Calculated properties

r²SCAN+U run on calcium copper selenite in C2/c, #15 finished: size of the Cu NMR quadrupolar coupling CQ = 45.9 MHz, highest nuclear quadrupole resonance frequency of copper = 23.0 MHz, main component Vzz of the EFG tensor at Se = -34.9 ×10²¹ V/m², EFG asymmetry parameter η at the Se site = 0.16
DFT (r2SCAN) run on Ti3N2 in R-3c, #167 finished: size of the N NMR quadrupolar coupling CQ = 0.194 MHz, highest nuclear quadrupole resonance frequency of nitrogen = 0.146 MHz